Computed values

[r²SCAN+rVV10] amorphous Al₀.₇₁Ti₀.₂₉O₁.₆₄₅ (remark: a learned potential made the glass): harmonic cV at 500 K = 0.939 J g⁻¹ K⁻¹, harmonic cV at 600 K = 0.985 J g⁻¹ K⁻¹
[r²SCAN+rVV10] amorphous Zr–Al–O (18.2 at.% Zr, 18.2 at.% Al and 63.6 at.% O) (remark: a learned potential made the glass): harmonic cV at 500 K = 0.681 J g⁻¹ K⁻¹, harmonic cV at 600 K = 0.710 J g⁻¹ K⁻¹
[r²SCAN+rVV10] amorphous Ta₀.₇₅La₀.₁₉Zn₀.₀₆O₂.₂₂ (remark: a learned potential made the glass): harmonic cV at 100 K = 0.137 J g⁻¹ K⁻¹, harmonic cV at 150 K = 0.195 J g⁻¹ K⁻¹, harmonic cV at 200 K = 0.240 J g⁻¹ K⁻¹, harmonic cV at 250 K = 0.275 J g⁻¹ K⁻¹, harmonic cV at 300 K = 0.300 J g⁻¹ K⁻¹, harmonic cV at 400 K = 0.334 J g⁻¹ K⁻¹
[r²SCAN+rVV10] amorphous Ti₀.₅₁Mg₀.₄₉O₁.₅₁ (remark: a learned potential made the glass): harmonic cV at 100 K = 0.254 J g⁻¹ K⁻¹, harmonic cV at 150 K = 0.428 J g⁻¹ K⁻¹, harmonic cV at 200 K = 0.569 J g⁻¹ K⁻¹, harmonic cV at 250 K = 0.675 J g⁻¹ K⁻¹, harmonic cV at 300 K = 0.753 J g⁻¹ K⁻¹, harmonic cV at 400 K = 0.853 J g⁻¹ K⁻¹
[r²SCAN+rVV10] amorphous La₀.₅₅Si₀.₄₅O₁.₇₂₅ (remark: a learned potential made the glass): harmonic cV at 500 K = 0.501 J g⁻¹ K⁻¹, harmonic cV at 600 K = 0.522 J g⁻¹ K⁻¹
[DFT (r2SCAN)] amorphous Fe₀.₈₄B₀.₁₆ (remark: a learned potential made the glass): harmonic cV at 100 K = 0.236 J g⁻¹ K⁻¹, harmonic cV at 150 K = 0.333 J g⁻¹ K⁻¹, harmonic cV at 200 K = 0.390 J g⁻¹ K⁻¹, harmonic cV at 250 K = 0.424 J g⁻¹ K⁻¹, harmonic cV at 300 K = 0.447 J g⁻¹ K⁻¹, harmonic cV at 400 K = 0.473 J g⁻¹ K⁻¹
[r²SCAN+rVV10] amorphous Si₀.₆₂P₀.₃Y₀.₀₈O₂.₁₁ (remark: a learned potential made the glass): harmonic cV at 100 K = 0.259 J g⁻¹ K⁻¹, harmonic cV at 150 K = 0.398 J g⁻¹ K⁻¹, harmonic cV at 200 K = 0.514 J g⁻¹ K⁻¹, harmonic cV at 250 K = 0.610 J g⁻¹ K⁻¹, harmonic cV at 300 K = 0.691 J g⁻¹ K⁻¹, harmonic cV at 400 K = 0.815 J g⁻¹ K⁻¹
[DFT (r2SCAN)] amorphous Zr₀.₇Ta₀.₁₄Si₀.₁₆ (remark: a learned potential made the glass): harmonic cV at 100 K = 0.178 J g⁻¹ K⁻¹, harmonic cV at 150 K = 0.216 J g⁻¹ K⁻¹, harmonic cV at 200 K = 0.235 J g⁻¹ K⁻¹, harmonic cV at 250 K = 0.245 J g⁻¹ K⁻¹, harmonic cV at 300 K = 0.251 J g⁻¹ K⁻¹, harmonic cV at 400 K = 0.258 J g⁻¹ K⁻¹
[DFT (r2SCAN)] amorphous W₀.₇Pd₀.₁₈Co₀.₁₂ (remark: a learned potential made the glass; some cells are partly ordered): harmonic cV at 500 K = 0.158 J g⁻¹ K⁻¹, harmonic cV at 600 K = 0.159 J g⁻¹ K⁻¹
[r²SCAN+rVV10] amorphous Ge₀.₂₇Si₀.₀₅Te₀.₂₁Se₀.₄₇ (remark: a learned potential made the glass): harmonic cV at 500 K = 0.287 J g⁻¹ K⁻¹, harmonic cV at 600 K = 0.289 J g⁻¹ K⁻¹
[r²SCAN+rVV10] amorphous aluminum boron zirconium oxynitride (B/(Al+B+Zr) = 0.21, Zr/(Al+B+Zr) = 0.15, N/(N+O) = 0.14) (remark: a learned potential made the glass): harmonic cV at 100 K = 0.212 J g⁻¹ K⁻¹, harmonic cV at 150 K = 0.362 J g⁻¹ K⁻¹, harmonic cV at 200 K = 0.493 J g⁻¹ K⁻¹, harmonic cV at 250 K = 0.602 J g⁻¹ K⁻¹, harmonic cV at 300 K = 0.689 J g⁻¹ K⁻¹, harmonic cV at 400 K = 0.813 J g⁻¹ K⁻¹
[r²SCAN+rVV10] amorphous Si₀.₂₄S₀.₇₆ (remark: a learned potential made the glass): harmonic cV at 100 K = 0.348 J g⁻¹ K⁻¹, harmonic cV at 150 K = 0.468 J g⁻¹ K⁻¹, harmonic cV at 200 K = 0.557 J g⁻¹ K⁻¹, harmonic cV at 250 K = 0.619 J g⁻¹ K⁻¹, harmonic cV at 300 K = 0.663 J g⁻¹ K⁻¹, harmonic cV at 400 K = 0.715 J g⁻¹ K⁻¹
[r²SCAN+rVV10] amorphous Sb40Se52Te8 (remark: a learned potential made the glass): harmonic cV at 100 K = 0.195 J g⁻¹ K⁻¹, harmonic cV at 150 K = 0.221 J g⁻¹ K⁻¹, harmonic cV at 200 K = 0.232 J g⁻¹ K⁻¹, harmonic cV at 250 K = 0.238 J g⁻¹ K⁻¹, harmonic cV at 300 K = 0.242 J g⁻¹ K⁻¹, harmonic cV at 400 K = 0.245 J g⁻¹ K⁻¹
[r²SCAN+rVV10] amorphous Zn46Ge29Sn25 oxide (remark: a learned potential made the glass): harmonic cV at 100 K = 0.201 J g⁻¹ K⁻¹, harmonic cV at 150 K = 0.291 J g⁻¹ K⁻¹, harmonic cV at 200 K = 0.361 J g⁻¹ K⁻¹, harmonic cV at 250 K = 0.414 J g⁻¹ K⁻¹, harmonic cV at 300 K = 0.453 J g⁻¹ K⁻¹, harmonic cV at 400 K = 0.505 J g⁻¹ K⁻¹
[r²SCAN+rVV10] amorphous In₀.₁₅Ge₀.₁₅Te₀.₇ (remark: a learned potential made the glass): harmonic cV at 100 K = 0.173 J g⁻¹ K⁻¹, harmonic cV at 150 K = 0.192 J g⁻¹ K⁻¹, harmonic cV at 200 K = 0.200 J g⁻¹ K⁻¹, harmonic cV at 250 K = 0.205 J g⁻¹ K⁻¹, harmonic cV at 300 K = 0.207 J g⁻¹ K⁻¹, harmonic cV at 400 K = 0.209 J g⁻¹ K⁻¹
[r²SCAN+rVV10] amorphous Al₀.₇₈B₀.₁Li₀.₀₇Si₀.₀₅O₁.₄₆ (remark: a learned potential made the glass): harmonic cV at 100 K = 0.240 J g⁻¹ K⁻¹, harmonic cV at 150 K = 0.417 J g⁻¹ K⁻¹, harmonic cV at 200 K = 0.575 J g⁻¹ K⁻¹, harmonic cV at 250 K = 0.707 J g⁻¹ K⁻¹, harmonic cV at 300 K = 0.812 J g⁻¹ K⁻¹, harmonic cV at 400 K = 0.962 J g⁻¹ K⁻¹
[r²SCAN+rVV10] amorphous silicon calcium oxynitride (Ca/(Si+Ca) = 0.06, N/(N+O) = 0.27) (remark: a learned potential made the glass; the cells have voids): harmonic cV at 100 K = 0.233 J g⁻¹ K⁻¹, harmonic cV at 150 K = 0.383 J g⁻¹ K⁻¹, harmonic cV at 200 K = 0.513 J g⁻¹ K⁻¹, harmonic cV at 250 K = 0.624 J g⁻¹ K⁻¹, harmonic cV at 300 K = 0.718 J g⁻¹ K⁻¹, harmonic cV at 400 K = 0.861 J g⁻¹ K⁻¹
[r²SCAN+rVV10] amorphous Ta₀.₅₂Ba₀.₁₉Ti₀.₁₇Ge₀.₁₂O₂.₀₇ (remark: a learned potential made the glass): harmonic cV at 100 K = 0.153 J g⁻¹ K⁻¹, harmonic cV at 150 K = 0.219 J g⁻¹ K⁻¹, harmonic cV at 200 K = 0.269 J g⁻¹ K⁻¹, harmonic cV at 250 K = 0.307 J g⁻¹ K⁻¹, harmonic cV at 300 K = 0.336 J g⁻¹ K⁻¹, harmonic cV at 400 K = 0.375 J g⁻¹ K⁻¹
[r²SCAN+rVV10] amorphous Zr₀.₇₆Hf₀.₁₄Ta₀.₁O₂.₀₅ (remark: a learned potential made the glass): harmonic cV at 100 K = 0.153 J g⁻¹ K⁻¹, harmonic cV at 150 K = 0.241 J g⁻¹ K⁻¹, harmonic cV at 200 K = 0.309 J g⁻¹ K⁻¹, harmonic cV at 250 K = 0.359 J g⁻¹ K⁻¹, harmonic cV at 300 K = 0.396 J g⁻¹ K⁻¹, harmonic cV at 400 K = 0.442 J g⁻¹ K⁻¹
[r²SCAN+rVV10] amorphous Si62B21Zr17 oxide (remark: a learned potential made the glass): harmonic cV at 500 K = 0.865 J g⁻¹ K⁻¹, harmonic cV at 600 K = 0.921 J g⁻¹ K⁻¹
[r²SCAN+rVV10] amorphous Hf57Sr43 oxide (remark: a learned potential made the glass): harmonic cV at 500 K = 0.356 J g⁻¹ K⁻¹, harmonic cV at 600 K = 0.365 J g⁻¹ K⁻¹
[r²SCAN+rVV10] amorphous Ti₀.₇₂Nb₀.₂₈O₂.₁₄ (remark: a learned potential made the glass): harmonic cV at 100 K = 0.225 J g⁻¹ K⁻¹, harmonic cV at 150 K = 0.358 J g⁻¹ K⁻¹, harmonic cV at 200 K = 0.464 J g⁻¹ K⁻¹, harmonic cV at 250 K = 0.544 J g⁻¹ K⁻¹, harmonic cV at 300 K = 0.603 J g⁻¹ K⁻¹, harmonic cV at 400 K = 0.681 J g⁻¹ K⁻¹
[r²SCAN+rVV10] amorphous Ge₀.₂₅Te₀.₂₇Se₀.₄₈ (remark: a learned potential made the glass): harmonic cV at 100 K = 0.196 J g⁻¹ K⁻¹, harmonic cV at 150 K = 0.231 J g⁻¹ K⁻¹, harmonic cV at 200 K = 0.248 J g⁻¹ K⁻¹, harmonic cV at 250 K = 0.257 J g⁻¹ K⁻¹, harmonic cV at 300 K = 0.262 J g⁻¹ K⁻¹, harmonic cV at 400 K = 0.268 J g⁻¹ K⁻¹
[r²SCAN+rVV10] amorphous Ga51Si30W19 oxide (remark: a learned potential made the glass): harmonic cV at 500 K = 0.563 J g⁻¹ K⁻¹, harmonic cV at 600 K = 0.590 J g⁻¹ K⁻¹
[r²SCAN+rVV10] amorphous Ti₀.₅₁Ta₀.₂₄Te₀.₂₅O₂.₁₂ (remark: a learned potential made the glass): harmonic cV at 500 K = 0.513 J g⁻¹ K⁻¹, harmonic cV at 600 K = 0.532 J g⁻¹ K⁻¹
[r²SCAN+rVV10] amorphous Hf₀.₅₄Si₀.₂₄Al₀.₁₁Mg₀.₁₁O₁.₈₃₅ (remark: a learned potential made the glass): harmonic cV at 500 K = 0.440 J g⁻¹ K⁻¹, harmonic cV at 600 K = 0.459 J g⁻¹ K⁻¹
[r²SCAN+rVV10] amorphous silicon zirconium boron oxynitride (Zr/(Si+Zr+B) = 0.24, B/(Si+Zr+B) = 0.07, N/(N+O) = 0.5) (remark: a learned potential made the glass): harmonic cV at 500 K = 0.779 J g⁻¹ K⁻¹, harmonic cV at 600 K = 0.828 J g⁻¹ K⁻¹
[r²SCAN+rVV10] amorphous Al78P22 oxide (remark: a learned potential made the glass): harmonic cV at 500 K = 0.991 J g⁻¹ K⁻¹, harmonic cV at 600 K = 1.05 J g⁻¹ K⁻¹
[r²SCAN+rVV10] amorphous As36Ge5Se59 (remark: a learned potential made the glass): harmonic cV at 500 K = 0.317 J g⁻¹ K⁻¹, harmonic cV at 600 K = 0.319 J g⁻¹ K⁻¹
[r²SCAN+rVV10] amorphous Hf₀.₅₄Si₀.₂₄Al₀.₁₁Ti₀.₁₁O₁.₉₄₅ (remark: a learned potential made the glass): harmonic cV at 500 K = 0.442 J g⁻¹ K⁻¹, harmonic cV at 600 K = 0.462 J g⁻¹ K⁻¹
[r²SCAN+rVV10] amorphous Zr77Al23 oxide (remark: a learned potential made the glass): harmonic cV at 500 K = 0.595 J g⁻¹ K⁻¹, harmonic cV at 600 K = 0.617 J g⁻¹ K⁻¹
[r²SCAN+rVV10] amorphous Si₀.₉₂Al₀.₀₈O₁.₉₆ (remark: a learned potential made the glass; the cells have voids): harmonic cV at 500 K = 0.972 J g⁻¹ K⁻¹, harmonic cV at 600 K = 1.04 J g⁻¹ K⁻¹